Calculated properties

## K9Rh2O9 [P1]
DFT-r2SCAN results
remark: the magnetic order is undecided
net magnetic moment μ: 0.0 μB per atom